Computed values

According to r²SCAN, sodium barium niobium oxide (Na2BaNb2O7) [#44] has a mean Bader charge (Na) of 0.87 e, a mean Bader charge (Ba) of 1.59 e, a mean Bader charge (Nb) of 2.82 e and a mean Bader charge (O) of -1.28 e.

At the r2SCAN+rVV10 level, C5H5BF4KNO [#57] shows a mean Bader charge (K) of 0.91 e, a mean Bader charge (B) of 2.40 e, a mean Bader charge (C) of 0.21 e, a mean Bader charge (O) of -1.26 e, a mean Bader charge (N) of -1.34 e and a mean Bader charge (H) of 0.30 e.